{"compound": "LaCl3(10-10)", "system": "reaction La(NH2)2* + Cl* → La vacancy + LaCl(NH2)2(g) at a top La atom (originally bonded to 8 Cl), 1.96 nm² cell", "method": "RPBE//r2SCAN+rVV10", "remark": "not checked against measurements", "desorption energy of the etching product [eV]": 2.56}
{"compound": "reaction Ir(cod)(Cp)* → Ir(cyclo[CCH2CH2CHCHCH2CH2CH])(Cp)* + H* on Ir(211) precovered with 7.7 CO per nm²", "system": "1.82 nm² cell, cod: 1,5-cyclooctadiene", "method": "rev-vdW-DF2", "remark": "this method missed its lab check on clean surfaces' barriers; the clean surface was searched harder than the layer; it binds differently on the clean surface", "TS energy shift, covered minus clean surface, gas-referenced [eV]": 1.97}
{"compound": "P42/nmc-phase ZrO2 whose cation sites are 12.5% Y and whose O sites are 3.12% vacant, the vacancies compensating the dopant", "system": "on a (001) polar-phase template at 0% epitaxial strain, in its own energetically favored orientation, one Zr28Y4O62 quasirandom configuration", "method": "GGA-PBEsol", "remark": "the same calculation in r2SCAN+rVV10 missed its lab check; the tetragonal cell is distorted, and is tetragonal only on average; linear only in small fields", "tr(ε^S)/3 (static, relative)": 34.6, "static permittivity normal to the film at fixed strain, with its fourfold axis in the film's plane": 38.4, "lowest principal clamped static permittivity ε^S": 26.6, "intermediate principal value of the clamped static dielectric tensor": 37.9, "maximum principal value of the clamped static dielectric tensor (constant strain)": 39.4}
{"compound": "CoAl", "space_group": "Pm-3m", "system": "under a constant hydrostatic pressure of 4 GPa, in tension along [111], other stresses relaxed, stress and strain counted from the hydrostatic state", "method": "r²SCAN", "remark": "run without spin, though a magnetic state lies lower at the highest stress", "ε_trans (⊥ load, ⊥ [1-10]) at ε_axial = +15% [%]": -2.7, "ε_trans (⊥ load, ⊥ [1-10]) at ε_axial = +17.5% [%]": -3.2, "ε_trans (⊥ load, ⊥ [1-10]) at ε_axial = +20% [%]": -3.7, "ε_trans (⊥ load, ⊥ [1-10]) at ε_axial = +22.5% [%]": -4.1, "ε_trans (⊥ load, ⊥ [1-10]) at ε_axial = +25% [%]": -4.6, "ε_trans (⊥ load, ⊥ [1-10]) at ε_axial = +27.5% [%]": -5.0}
{"compound": "hydroxylated (-111) surface of monoclinic ZrO2 with 4.5 bridging OH groups per nm²", "system": "C atom (bonded to 3 C and Hf; one of 2 alike) of intact adsorbed Hf(MeCp)2Me(OMe), surface coverage 0.75 nm⁻²", "method": "HSE06 ΔSCF on r2SCAN+rVV10 geometries", "remark": "not checked against measurements", "core-level C 1s binding-energy shift (relative to C bonded to 3 C and Hf in gaseous Hf(MeCp)2Me(OMe)) [eV]": -0.66}
{"compound": "C-type yttrium oxide", "system": "hafnium-silicon pair (Hf_Y–Si_Y), ground-state structure at each charge state q", "method": "DD-r2SCAN", "remark": "the supercell may bias an open shell's anisotropy; not checked against measurements", "lowest of the three principal elastic dipole components, charge -1, Fermi level pinned to the VBM (positive = lattice dilation) [eV]": -10.4, "P_2 (principal elastic dipole components ordered P_1 ≤ P_2 ≤ P_3, positive = expansive), q = -1, E_F = E_VBM [eV]": 2.4, "largest principal elastic dipole component, q = -1, Fermi level referenced to and set at the VBM (positive sign for lattice dilation) [eV]": 4.1}
{"compound": "acid hydrolysis of the Si–O bond in the SiO2 cluster model Si(OSiH3)2(OH)-OH by aqueous H3O⁺", "system": "3 extra explicit H2O, [etchant] = 1 M, associative pathway", "method": "ωB97M-V/C-PCM//B3LYP-D4", "remark": "this method missed its lab check; probably too high, as the hydronium must stay beside the bond", "G_rel of the reactant complex (RC) at 25 °C, with the infinitely separated reactants set to zero [kJ mol⁻¹]": 37.0, "ΔG‡(TS1) vs. separated reactants (Si–O formation, 25 °C) [kJ mol⁻¹]": 71.1, "G(adduct intermediate) − G(separated reactants) at 25 °C [kJ mol⁻¹]": 68.9, "ΔG_TS2 relative to the free reactants (Si-O breaking, T = 25 °C) [kJ mol⁻¹]": 69.5, "ΔG of the product complex vs. separated reactants (25 °C) [kJ mol⁻¹]": 40.4}
{"compound": "gaseous MoS", "system": "name: molybdenum monosulfide", "method": "G0W0@ωB97X-D3(BJ)//ωB97X-D3(BJ)", "remark": "not checked against measurements", "binding energy of occupied level 1 counted down from the HOMO, degenerate levels counted once [eV]": 7.2, "binding energy of occupied level 2 counted down from the HOMO, degenerate levels counted once [eV]": 8.1, "binding energy of occupied level 3 counted down from the HOMO, degenerate levels counted once [eV]": 9.1, "binding energy of occupied level 4 counted down from the HOMO, degenerate levels counted once [eV]": 9.3, "binding energy of occupied level 5 counted down from the HOMO, degenerate levels counted once [eV]": 9.8, "binding energy of occupied level 6 counted down from the HOMO, degenerate levels counted once [eV]": 10.0}
{"compound": "the aqueous cleavage of the Ga-As bond of GaCl2(H2O)-AsH2 (a cluster model of GaAs) by HBr", "system": "3 further explicit waters, etchant at 1 mol/L, its parts already together, a path on which the metal first binds the new group", "method": "r2SCAN-D4/SMD//B3LYP-D4", "remark": "this method missed its lab check; the change with temperature is unreliable; the metal has fewer neighbors than in many solids, so may react far more easily than its film; the metal may hold too few waters; ωB97M-V's barriers on metals are below measured ones", "log₁₀(k_TST/s⁻¹) per bond (80 °C, [preassociated etchant] = 1 M)": 5.7}
{"compound": "wurtzite AlN", "space_group": "P63mc", "system": "Ge on Al's site next to Ti on Al's site, charge -1, spin 1/2, about Cs symmetry, nucleus: Ti with 4 N at 1.88 to 2.20 Å and 1 Ge at 2.62 Å, part of the defect and with the most spin", "method": "DD-PBE0 on HSE06 geometries", "remark": "transition-metal guests' couplings missed their lab check; much of the isotropic part may be the PAW potential's error; the orbital term is left out, and may be large", "⁴⁷Ti isotropic hyperfine coupling constant [MHz]": 34.4}
{"compound": "initially clean anatase TiO2(001) after substitution of 7.0 O atoms per nm², each by 2 Br", "system": "removal of one surface atom as TiBr4(g), in-plane supercell area: 1.28 nm2", "method": "HSE06//r2SCAN+rVV10", "remark": "not checked against measurements; a rebuilt layer, which a real surface needn't reach; an upper bound; the starting surface has a lower form", "ΔE_rem (minimum over sites found, any ligands supplied by the surface) [eV]": -1.11}
{"compound": "Ni2Si", "space_group": "Pnma", "system": "Sn on Ni's site, the lowest of the inequivalent sites", "method": "PBEsol on r2SCAN geometries", "remark": "not checked against measurements", "solution energy of Sn relative to bulk Sn and bulk Ni [eV]": 3.48}
{"compound": "zinc blende gallium phosphide", "system": "magnesium-vacancy pair (Mg_Ga–V_P), charge +1, spin 1/2, about C3v symmetry, nucleus: Ga with 4 P at 2.36 to 2.39 Å, 3.66 Å from the atom with the most spin, mean of 6 alike", "method": "HSE", "remark": "this charge is never the stable one", "local spin population from Voronoi analysis [electrons]": 0.007, "s-projected spin magnetization within the atom's PAW sphere [electrons]": 0.002, "local p-channel spin population (PAW-sphere projection) [electrons]": 0.004, "d contribution to the site's PAW-sphere spin magnetisation [electrons]": 0.001}
{"compound": "Mg solute at the Σ19(116)[1-10] symmetric tilt GB in bcc Mo", "system": "solute coverage 1.63 atoms/nm²", "method": "GGA-PBEsol", "remark": "the same calculation in r2SCAN missed its lab check", "segregation energy at the most stable site, relative to the most stable site in bulk Mo (negative = bound) [eV]": -0.96}
{"compound": "subsurface B interstitial at the Si-terminated NiSi2(111) surface", "system": "2.0 B/nm², most stable site at depth ≤ 2.58 Å", "method": "rev-vdW-DF2", "remark": "a host atom moved far off its site; metastable, as a structure with a displaced host atom lies lower", "smallest of the three boron vibration frequencies in the rigid-lattice approximation [cm^-1]": 416, "vibrational wavenumber of B in the frozen host (intermediate mode of three) [cm^-1]": 458, "frozen-host frequency of the hardest of the three vibrational modes of the boron atom [cm^-1]": 683}
{"compound": "P_S defect in freestanding single-layer 2H-MoS2 at +4% biaxial strain", "method": "r2SCAN+rVV10", "remark": "a lower bound, as the guest's own compounds aren't counted; not checked against measurements", "E_form (neutral), Mo-rich, P from black P [eV]": 0.41, "E_form (neutral), S-rich, P from black P [eV]": 1.73}
{"compound": "(101)-oriented alpha-cristobalite SiO2 with 4.9 Q3 Si-OH surface sites per nm²", "system": "gain peak (mostly the symmetric C-H stretch of CH3 bonded to N) in the infrared difference spectrum (after less before, reacting groups only, field normal to the surface, 20 cm-1 line width) of the step O-H* + HfCp(NMe2)3 → O-Hf(C5H5)(NMe2)2* + HNMe2, slab model with a cell area of 1.6 nm²", "method": "r2SCAN+rVV10", "remark": "such values missed their lab check in r2SCAN+rVV10; the product may have lower forms", "ω_harm [cm^-1]": 2951}
{"compound": "gas-phase ligand exchange MoCp2Cl2 + SiH3N(CH3)2 → Mo(N(CH3)2)Cp2Cl + SiH3Cl", "method": "PW6B95-D3(BJ)//ωB97X-D3(BJ)", "remark": "not checked against measurements", "ΔH_rxn at 298 K [kJ mol⁻¹]": 52.5}
{"compound": "Cl_O defect in a-In-Ga-Zn-O with a cation ratio of In:Ga:Zn = 1:4:1", "system": "O site, original bond lengths 1.82 Å (Ga), 1.96 Å (Zn), 2.08 Å (In)", "method": "HISS", "remark": "a learned potential made the glass; not checked against measurements; one site in one model", "Fermi level, counted upwards from the conduction band minimum, at which the ion takes two electrons and parts into a neutral O vacancy and a distant ion (charge +1) [eV]": -0.14}
{"compound": "rutile GeO2 (P42/mnm) with Hf on 6.25% of the Ge sites (2.2×10²¹ cm⁻³)", "system": "periodic array of neutral dopants, at the undoped r2SCAN lattice, no spin-orbit coupling", "method": "LAK on r2SCAN geometries", "remark": "not checked against measurements", "electron–dopant scattering potential (rms matrix element × cell volume) for states 0.90 Å⁻¹ apart and 1.89 eV from the band edge [eV Å³]": 19}
{"compound": "product-complex minimum on the gas-phase potential energy surface for the protolysis ScHBr2 + H2 → ScH2Br + HBr", "system": "2S+1 = 1", "method": "ωB97M-V//ωB97X-D3(BJ)", "remark": "not checked against measurements", "enthalpy relative to the separated reactants at 298 K [kJ mol⁻¹]": 160.2}
{"compound": "ordered Ga0.5Al0.5Sb", "space_group": "#115", "system": "arsenic-on-aluminum substitution (As_Al), chemically ordered alloy", "method": "DD-RSH-CAM", "remark": "a charge may not be stable; spin-orbit coupling matters here, and is left out", "(2+/+) level relative to the valence band maximum [eV]": 0.23, "(2+/+) level's depth below the conduction band minimum [eV]": 0.93}
{"compound": "wurtzite ZnO, clean (10-10) surface", "system": "ordered monolayer of the sulfonic acid C10H5F17O3S (R-SO3H → RSO3* + H*, R = 1H,1H,2H,2H-perfluorodecyl, H* on a surface anion), molecules packed at 2.39 per nm², 2 to a cell", "method": "r2SCAN+rVV10 on rev-vdW-DF2 geometries", "remark": "this kind of calculation missed its lab check; such changes were mostly too negative", "vacuum level shift ΔE_vac on coating, excluding band bending [eV]": 0.67}
{"compound": "aqueous cleavage of the Si-H bond of SiH(CH3)2-H (a cluster model of hydrogen-rich SiC or SiCO) by HF", "system": "3 extra explicit H2O, [etchant] = 1 M, direct route, no adduct", "method": "r2SCAN-D4/SMD//B3LYP-D4", "remark": "this method missed its lab check", "largest free energy barrier at 25 °C measured from the reactants or any preceding minimum [kJ mol⁻¹]": 95.6, "log10 of the pseudo-first-order Eyring rate constant per bond in s⁻¹ at 25 °C and 1 mol/L etchant": -3.9}